Calculated properties

A surface Cu atom (bonded to O, and to C of the adsorbate; 0.7 Å below the adsorbate-free surface's top heavy atom) beside reacted SiMe3Cl (split into C3H9Si (on Cu and O) and Cl (on Cu)) on bare Cu2O(111) (coverage 0.81 per nm²) was studied in r²SCAN ΔSCF on r²SCAN+rVV10 geometries (remark: its lab check passed, but had no case like this; another termination may be more stable; the surface is metastable, as it has a lower form; includes a rearrangement of the slab; other products may be lower; less sure for a transition metal in a compound), where its ΔE_B(Cu 2p3/2) relative to the substrate line equals 0.38 eV, its initial-state term of ΔE_B(Cu 2p3/2) relative to the substrate line equals -0.41 eV and its screening component of the substrate-referenced copper 2p3/2 binding-energy shift equals 0.79 eV.